First-principles data

Within SevenNet-0 (machine-learned potential), monoclinic YTl₂BiSeS₃ (space group Pm) is found to have a transverse elastic wave velocity in the polycrystal of 1.553 km/s and a Debye temperature from elastic constants of 170.3 K. Within PBEsol, monoclinic TaNS (space group C2/m) (remark: doubtful: it relaxed to a cell whose proportions differ from the given one's by over 8%) is found to have a transverse elastic wave velocity in the polycrystal of 1.536 km/s and a Debye temperature from elastic constants of 192.6 K. triclinic ScPOTeSe₂ (space group P1) was studied in HSE06, where its transverse elastic wave velocity in the polycrystal equals 1.657 km/s and its Debye temperature from elastic constants equals 184.9 K. Within SevenNet-l3i5 (machine-learned potential), trigonal V₂MoCo₉ (space group P-3m1) is found to have a transverse elastic wave velocity in the polycrystal of 3.412 km/s and a Debye temperature from elastic constants of 510.3 K.